Calculated properties

Sc4Mg3O9 (R3, no. 146) was studied in r2SCAN, where its depth of the electron polaron state below the conduction band minimum equals 1.97 eV, its stabilization energy due to electron self-trapping equals 0.77 eV and its Sc-site electron polaron level below the conduction band edge equals 1.97 eV.
TaInO3 (C2/m, no. 12) was studied in r2SCAN, where its depth of the electron polaron state below the conduction band minimum equals 1.12 eV and its stabilization energy due to electron self-trapping equals 0.37 eV.
orthorhombic ZrCaO3 (Pnma, no. 62) was studied in r2SCAN, where its depth of the electron polaron state below the conduction band minimum equals 0.74 eV, its stabilization energy due to electron self-trapping equals 0.05 eV and its self-trapping energy of a metal- or metalloid-centered electron polaron equals 0.05 eV.
Within r2SCAN, KRbTeO3 (P-3, no. 147) is found to have a depth of the electron polaron state below the conduction band minimum of 1.54 eV, a stabilization energy due to electron self-trapping of 0.59 eV and a Te-site electron polaron level below the conduction band edge of 1.54 eV.
alpha-GaPO4 (P3121) was studied in r2SCAN, where its depth of the electron polaron state below the conduction band minimum equals 2.75 eV and its stabilization energy due to electron self-trapping equals 0.41 eV.
TiAl4O8 (C2/m, no. 12) was studied in r2SCAN, where its depth of the electron polaron state below the conduction band minimum equals 1.51 eV, its stabilization energy due to electron self-trapping equals 0.65 eV and its self-trapping energy of a metal- or metalloid-centered electron polaron equals 0.65 eV.
Within r2SCAN, La2MgSnO6 (P21/c) is found to have a depth of the electron polaron state below the conduction band minimum of 1.98 eV, a stabilization energy due to electron self-trapping of 0.45 eV and a self-trapping energy of a metal- or metalloid-centered electron polaron of 0.45 eV.
Within r2SCAN, ThTi2O6 (C2/m) is found to have a depth of the electron polaron state below the conduction band minimum of 1.06 eV, a stabilization energy due to electron self-trapping of 0.36 eV and a self-trapping energy of a metal- or metalloid-centered electron polaron of 0.36 eV.
Within r2SCAN, Mo2Ba3O9 (R-3c, no. 167) is found to have a depth of the electron polaron state below the conduction band minimum of 1.50 eV, a stabilization energy due to electron self-trapping of 0.57 eV and a self-trapping energy of a metal- or metalloid-centered electron polaron of 0.57 eV.
cubic MoNa2O4 was studied in r2SCAN, where its depth of the electron polaron state below the conduction band minimum equals 2.06 eV, its stabilization energy due to electron self-trapping equals 0.94 eV and its Mo-site electron polaron level below the conduction band edge equals 2.06 eV.
Within r2SCAN, ordered PbZr0.4Ti0.6O3 (Pmm2, no. 25) is found to have a depth of the electron polaron state below the conduction band minimum of 0.76 eV, a stabilization energy due to electron self-trapping of 0.25 eV and a self-trapping energy of a metal- or metalloid-centered electron polaron of 0.25 eV.
UK2TeO7 (P21/c, no. 14) was studied in r2SCAN+rVV10, where its depth of the electron polaron state below the conduction band minimum equals 1.58 eV and its stabilization energy due to electron self-trapping equals 0.80 eV.